Computed values

## Ru$_{3}$CuAl$_{4}$ intermetallic (space group Pmmm, No. 47), neutral copper vacancy, supercell of 32 atoms
r²SCAN+SOC results
electronic density of states near the Fermi level (within about 0.4 eV): 0.327 states/eV per atom

## MgPd$_{2}$Cu intermetallic (space group P4/mmm, No. 123), platinum atom occupying a palladium lattice site, on 1 of 16 sublattice sites
HISS results
electronic density of states near the Fermi level (within about 0.4 eV): 0.166 states/eV per atom

## La$_{2}$Ir$_{4}$CuGa$_{3}$ intermetallic (space group P$\bar{4}$m2, No. 115), neutral lanthanum on the gallium site (4-fold site), supercell of 30 atoms
r²SCAN results
electronic density of states near the Fermi level (within about 0.4 eV): 0.399 states/eV per atom

## RhAl$_{5}$ intermetallic (space group I4/mcm, No. 140)
r²SCAN results
electronic density of states near the Fermi level (within about 0.4 eV): 0.295 states/eV per atom